1. I4/mmm OsAl2(001) on P42/mnm SnO2(100): r²SCAN+rVV10 work per unit area to separate the interface into two free surfaces 3.37 J m-2, closest atomic contact across the interface 1.79 Å, interface dipole barrier -2.37 eV
2. vanadium(110) (Im-3m)/lutetium oxide (110) (Ia-3) stack: r²SCAN+rVV10 (remark: this method failed a lab check: work of separation) work per unit area to separate the interface into two free surfaces 1.89 J m-2
3. Ag2BaSnSe4(001) (I222) grown on aluminum nitride (11-20) (P63mc): r²SCAN+rVV10 with HSE06 band edges VBO (Ag2BaSnSe4 relative to AlN) 2.80 eV, CBO (Ag2BaSnSe4 relative to AlN) -1.97 eV
4. AlY/amorphous zirconia: DFT (r2SCAN) (remark: a learned potential made the glass) separated-electrode WF 3.00 eV, unrelaxed work of adhesion 3.59 J m-2
5. monolayer ZrSSe stacked on monolayer platinum ditelluride: r²SCAN+rVV10 with HSE06 band edges (remark: unreliable, as it has next to no gap) CBO (ZrSSe relative to PtTe2) -0.673 eV
6. P21/m PbTi3O7(001) on Pnma CaSc2O4(100): r²SCAN+rVV10 work per unit area to separate the interface into two free surfaces 1.10 J m-2, closest atomic contact across the interface 1.86 Å, interface dipole barrier 2.10 eV
7. TaVO5(010) (Pnma) grown on germanium(111) (Fd-3m): r²SCAN+rVV10 with HSE06 band edges VBO (TaVO5 relative to Ge) -3.70 eV, CBO (TaVO5 relative to Ge) -0.877 eV
8. chromium(111) (Im-3m)/palladium silicide (10-10) (P-62m) stack: r²SCAN+rVV10 work per unit area to separate the interface into two free surfaces 3.96 J m-2, closest atomic contact across the interface 2.45 Å, work function difference (Cr minus Pd2Si) -0.906 eV
9. I4/mmm Na2HgO2(001) on Fd-3m Si(100): r²SCAN+rVV10 work per unit area to separate the interface into two free surfaces 1.83 J m-2, closest atomic contact across the interface 1.59 Å, interface dipole barrier -1.03 eV
10. R-3m Y2C(0001) on P63/mmc BaAgSb(0001): r²SCAN+rVV10 (remark: this method failed a lab check: work of separation) work per unit area to separate the interface into two free surfaces 0.422 J m-2
11. lanthanum hexaboride (111) (Pm-3m) contact on sodium bismuthate (0001) (R-3): r²SCAN+rVV10 with HSE06 band edges (remark: this method failed a lab check: a barrier's change between two metals on one substrate) Schottky barrier Φn -0.826 eV, Schottky barrier Φp 3.46 eV
12. tantalum hemicarbide (0001) (P-3m1) contact on yttrium tantalate (001) (P2/c): r²SCAN+rVV10 with HSE06 band edges (remark: this method failed a lab check: a barrier's change between two metals on one substrate) Schottky barrier Φn 0.997 eV, Schottky barrier Φp 4.64 eV